Simulation summary

gaseous CrS⁺, cation of: chromium monosulfide / ωB97M-V//ωB97X-D3(BJ) (remark: spin-contaminated) / ground-state 2S + 1 value: 4
gaseous Fe(C2H4)(CO)3⁺, cation of: tricarbonyl(ethylene)iron / ωB97M-V//ωB97X-D3(BJ) (remark: a ground state's spin is unsure) / ground-state 2S + 1 value: 4
gaseous MoCl4Br⁻, anion of: bromotetrachloromolybdenum / ωB97M-V//ωB97X-D3(BJ) / ground-state 2S + 1 value: 3
gaseous Ir(iPr-amd)(cod), cod: 1,5-cyclooctadiene, iPr-amd: N,N'-diisopropylacetamidinato / ωB97M-V//PBE0-D3(BJ) / spin multiplicity of the lowest-energy spin state: 1
gaseous CrCl2⁺, cation of: chromium dichloride / ωB97M-V//ωB97X-D3(BJ) / ground-state 2S + 1 value: 4
gaseous MoF(NH2)⁺, cation of: amidofluoromolybdenum / ωB97M-V//ωB97X-D3(BJ) / ground-state 2S + 1 value: 4
gaseous Ru(CO)⁻, anion of: carbonylruthenium / ωB97M-V//ωB97X-D3(BJ) / ground-state 2S + 1 value: 2
gaseous W(CH3O)(OH)Cl2 / ωB97M-V//ωB97X-D3(BJ) / 2S + 1 of the lowest-energy spin state: 3
gaseous RuBr2⁻, anion of: ruthenium dibromide / ωB97M-V//ωB97X-D3(BJ) / ground-state 2S + 1 value: 4
gaseous InMeBr⁻, anion of: bromo(methyl)indium / ωB97M-V//ωB97X-D3(BJ) / ground-state 2S + 1 value: 1
gaseous ScMe2⁻, anion of: dimethylscandium / ωB97M-V//ωB97X-D3(BJ) / ground-state 2S + 1 value: 1
gaseous Sc(OH), name: hydroxoscandium / ωB97M-V//ωB97X-D3(BJ) (remark: spin-contaminated) / ground-state 2S + 1 value: 1
gaseous Zr(NEtMe)⁺, rearranged, cation of: (ethylmethylamido)zirconium / ωB97M-V//ωB97X-D3(BJ) / ground-state 2S + 1 value: 3
gaseous Co(acac)(cod), acac: acetylacetonato, cod: 1,5-cyclooctadiene / ωB97M-V//PBE0-D3(BJ) (remark: a ground state's spin is unsure) / spin multiplicity of the lowest-energy spin state: 3
gaseous Rh(NH2)2⁺, cation of: diamidorhodium / ωB97M-V//ωB97X-D3(BJ) (remark: a ground state's spin is unsure; spin-contaminated) / ground-state 2S + 1 value: 1
gaseous Rh(dmae)⁻, anion of: (2-dimethylaminoethoxo)rhodium / ωB97M-V//ωB97X-D3(BJ) (remark: a ground state's spin is unsure) / ground-state 2S + 1 value: 4
gaseous PdF2⁺, cation of: palladium difluoride / ωB97M-V//ωB97X-D3(BJ) (remark: a ground state's spin is unsure) / ground-state 2S + 1 value: 4
gaseous VCl3(NiPr2) / ωB97M-V//PBE0-D3(BJ) / spin multiplicity of the lowest-energy spin state: 2
gaseous V(NH2)⁻, anion of: amidovanadium / ωB97M-V//ωB97X-D3(BJ) / ground-state 2S + 1 value: 4
gaseous NiCl2(C2H4)⁺, rearranged, cation of: dichloro(ethylene)nickel / ωB97M-V//ωB97X-D3(BJ) / ground-state 2S + 1 value: 2
gaseous MnEt(CO)5 / ωB97M-V//PBE0-D3(BJ) / spin multiplicity of the lowest-energy spin state: 1
gaseous Mo(EtCp)(NO)⁺, cation of: (ethylcyclopentadienyl)(nitrosyl)molybdenum / ωB97M-V//ωB97X-D3(BJ) (remark: spin-contaminated) / ground-state 2S + 1 value: 2
gaseous Mo(PhEt)(CO)2⁺, cation of: dicarbonyl(ethylbenzene)molybdenum / ωB97M-V//ωB97X-D3(BJ) / ground-state 2S + 1 value: 2
gaseous TiF2(NMe2)⁺, cation of: (dimethylamido)difluorotitanium / ωB97M-V//ωB97X-D3(BJ) / ground-state 2S + 1 value: 1